DFT results

MEAM (force field) run on Ni9Fe2Cr (P4/mmm, no. 123) finished: shear modulus (Hill average) = 85.19 GPa, Young's modulus (Hill average) = 221.5 GPa, elastic constant C11 = 265.8 GPa, elastic constant C12 = 142.4 GPa, elastic constant C13 = 147.2 GPa, elastic constant C33 = 258.2 GPa
r2SCAN meta-GGA run on AlReV2 (P4_2/mmc, no. 131) finished: density of states within about 0.2 eV of the Fermi level = 0.479 states/eV per atom
r2SCAN meta-GGA run on Sb3Cl14Br (I4/m, no. 87) finished: electron effective mass = 0.35 m_e
PET-OMat-S (machine-learned potential) run on L12 Pd3Fe (Pm-3m, no. 221), -2.4% axial strain in the [110] direction finished: volume = 15 Å³/atom
r2SCAN meta-GGA run on CaSrGeO4 (Cmcm, no. 63) finished: volume = 12 Å³/atom
r2SCAN meta-GGA run on MoMg3N3 (Cmcm, no. 63), +0.8% biaxial strain parallel to (001) finished: volume = 12 Å³/atom
vdW-DF3-opt1 run on PbPtMgLi (F-43m, no. 216) finished: calculated band gap = 0.0 eV
r2SCAN meta-GGA run on Cu8Ge (I4/mmm, no. 139), -1% biaxial strain parallel to (001) finished: strain normal to the (001) plane = 1.309 %